[RPBE on rescaled PBEsol geometries] Co (Fm-3m), kink in the B step (close-packed, with a triangular microfacet) on the (111) surface, unreconstructed, from the vicinal (9 11 5) surface with kinks 6.1 Å apart and terraces 7.1 Å wide (remark: the same calculation in r2SCAN+rVV10 missed its lab check): kink creation energy = 206 meV, average distance between independent, thermally generated kinks as estimated at 25 °C = 370 nm, average distance between independent, thermally generated kinks as estimated at 200 °C = 19 nm, average distance between independent, thermally generated kinks as estimated at 400 °C = 4.5 nm